## parallel-plate capacitor of wurtzite-type Al$_{0.67}$Sc$_{0.33}$N(0001) with both W(110) plates grounded, 10 cation planes thick, ordered alloy with zigzag chains of the rarer cation, bcc W strained to fit the film, abrupt single-domain model
r2SCAN+rVV10 results
remark: not checked against measurements
film-center-to-bulk ratio of out-of-plane polarization: 102 %

## MFM capacitor at 0 V (ferroelectric: tetragonal P4mm PbTiO$_{3}$ (001), both electrodes: Cu (001)), 17 cation planes thick, ending in TiO2, fcc Cu strained to fit the film, abrupt single-domain model
r2SCAN+rVV10 results
remark: not checked against measurements; the electrode is strained by up to 8.7%; carriers spilled into the film in r2SCAN+rVV10, so barriers and fields reflect a pinned band edge, not the interface
film-center-to-bulk ratio of out-of-plane polarization: 74 %

## ferroelectric Pca2_1 ZrO$_{2}$(111) film sandwiched between Ru(0001) electrodes under short-circuit conditions, 8 cation planes thick, hcp Ru strained to fit the film, abrupt single-domain model, polarization counted from cubic fluorite
r2SCAN+rVV10 results
remark: not checked against measurements
film-center-to-bulk ratio of out-of-plane polarization: 109 %